Calculated properties

With r2SCAN, we obtain for orthorhombic LiCoMnO4 [#74] a volume per atom of 9.2 Å^3/atom.
With r2SCAN+DMFT at 600 K, paramagnetic, we obtain for cubic GdNi7O12 [#204] a maximum root-mean-square z component of the instantaneous local moment in DMFT of 1.37 Bohr magnetons, a largest long-lived local moment along one axis in paramagnetic DMFT of 1.07 Bohr magnetons and a calculated energy gap of the paramagnetic state from dynamical mean-field theory of 0.0 eV.
Calculations on SrMnP2O7 [P21/c] with r2SCAN+U yield a largest atom-resolved magnetic moment of 4.17 Bohr magnetons, a saturation magnetization of 0.00 T and an energy of the lowest non-ferromagnetic order relative to the ferromagnetic state of -1 meV per magnetic atom.
With r2SCAN+rVV10, we obtain for triclinic Al11O15N [#1] a net magnetic moment μ of 0.00 μ_B/atom.
With r2SCAN+U, we obtain for rhombohedral CrVO3 [#148] a bulk modulus B of 229 GPa.
Calculations on CuS2 [Pa-3] with r2SCAN yield a G of 37 GPa and an E-modulus of 98 GPa.
Calculations on the (110) face of tetragonal MgBeSi2As4 [#82] with r2SCAN yield a specific surface energy of 0.79 J/m2.
Calculations on tetragonal Nb3Ge [#86] (no spin) with r2SCAN yield a G of 69 GPa and an E-modulus of 184 GPa.
With the RPA on formation and cohesion (on r2SCAN's orbitals), we obtain for cubic Ti6PdGe [#200] (remark: from hcp Ti) a RPA energy of formation ΔE_f of -0.37 eV atom⁻¹.
With r2SCAN+rVV10, we obtain for the (100) face of tetragonal ScCdIn2 [#123] a specific surface energy of 1.19 J/m2.
With r2SCAN, we obtain for tetragonal Cu3SbSe4 [#121] a G of 24 GPa and an E-modulus of 63 GPa. As measured, Cu3SbSe4 (I-42m) has a shear modulus of 19 GPa (298 K) and a Young's modulus of 53 GPa (298 K).
Calculations on tetragonal Cu2BeSnSe4 [#82] with r2SCAN yield a density ρ of 5.50 g/cm³, an energy above the convex hull of competing phases of 19 meV atom⁻¹ and a cohesive energy of 3.60 eV atom⁻¹.